Simulation summary

MoZrTe4 [P-6m2, No. 187] ((0001) biaxial strain, ε = +3%) was studied in rev-vdW-DF2 (remark: doubtful), where its average DOS within approximately ±0.2 eV of the Fermi level equals 0.281 states/eV per atom.
Within r2SCAN+rVV10, GeSc2Se2Te2 [R3m, No. 160] is found to have an average DOS within approximately ±0.2 eV of the Fermi level of 0.607 states/eV per atom.
Within DFT (LDA), Ag3Cu3Al2 [R-3m] is found to have an average DOS within approximately ±0.2 eV of the Fermi level of 0.268 states/eV per atom.
Si2CGe [Pmn21] (+1.2% shear strain between [001] and [010]) was studied in GFN1-xTB (tight binding), where its average DOS within approximately ±0.2 eV of the Fermi level equals 0.058 states/eV per atom, its strain energy Es equals 0.673 meV per atom and its shear stress equals 1.110 GPa.
Within DFT-PBEsol, Bi4Ga4CdCu [C222, No. 21] (P = 4.5 GPa) is found to have an average DOS within approximately ±0.2 eV of the Fermi level of 0.417 states/eV per atom.
Mo4As3P [C2, No. 5] ((100) biaxial strain, ε = +1%) was studied in DFT (LDA), where its average DOS within approximately ±0.2 eV of the Fermi level equals 0.677 states/eV per atom, its strain energy Es equals 4.026 meV per atom and its average in-plane stress (σxx + σyy)/2 (tensile > 0) equals 4.301 GPa.
TaAs (tantalum monoarsenide) [P63/mmc, No. 194] was studied in DFT-PBE, where its average DOS within approximately ±0.2 eV of the Fermi level equals 0.296 states/eV per atom, its average electron speed at the Fermi level equals 3.778 10⁵ m/s, its G_Hill equals 101.4 GPa and its VRH Young's modulus equals 254.2 GPa.
Ag2AuIrLu4 [R-3m, No. 166] (-3.6% strain along the [0001] axis, no transverse cell relaxation) was studied in r2SCAN+rVV10, where its average DOS within approximately ±0.2 eV of the Fermi level equals 0.506 states/eV per atom.